Simulation summary

K2Na2GeO4 (C2/m), on the lattice of K2Na2SnO4 by HSE06 → computed lowest direct band-gap energy E_dir 2.145 eV
triclinic Bi3 Br4 S4 Sb1 (No. 1), +2.4% biaxial strain parallel to (100) by TASK → computed lowest direct band-gap energy E_dir 2.569 eV